Computed values

Within PET-OMat-S (machine-learned potential), a (10-11)-oriented Sn4As3 surface in R-3m, no. 166 (10.7 Å film) is found to have a surface energy of 0.43 J/m2.
Zn4HgSe3Te2 in R3m, no. 160 was studied in PBEsol (remark: doubtful: the k-mesh, or the interpolation on it, may be too coarse), where its volume equals 26.0 Å³/atom.
Within PBEsol, a sheet of InGaS2 in R3m (3 layers) (remark: doubtful) is found to have an ionization energy of 6.33 eV.
GaCa4LiAs4 in Cm, no. 8 was studied in PBE, where its mean distance from Ca to its nearest neighbour equals 2.903 Å.
Si2GeO6 in C2, no. 5 was studied in PBEsol (remark: doubtful), where its hole mass (harmonic mean over directions) equals 3.374 m_e.
AuAg3Mg4 in Im-3m, no. 229 was studied in r2SCAN, where its density of states within about 0.4 eV of the Fermi level equals 0.276 states/eV per atom and its energy of mixing from MgAu and MgAg in the Pm-3m structure equals -4.263 meV/atom.
A nanosheet of BiSbSTe2 in R3m, no. 160 (2 layers) was studied in MACE-MPA-0+D3(BJ) (machine-learned potential), where its cleavage energy equals 0.44 J/m2.
Within AM05, Al substituting for Si (next to 2 Co and 2 Ni) in CoNi2Si6 in Immm (1 in 24) is found to have a density of states within about 0.4 eV of the Fermi level of 0.173 states/eV per atom.
Within PBEsol, AlGa2In3N6 in P3m1, no. 156 is found to have a volume of 13.2 Å³/atom.
Se5S4 in P1, no. 1 was studied in PBE+D3(BJ) (remark: doubtful), where its hole mass (harmonic mean over directions) equals 0.390 m_e.
A sheet of WMoTe4 in Pmma (2 layers) was studied in HSE06@PBE, where its calculated band gap equals 1.40 eV.
a (010)-oriented Al2BaSi2 surface in Pnma, no. 62 (8.5 Å film) was studied in revPBE, where its electron affinity equals 2.79 eV.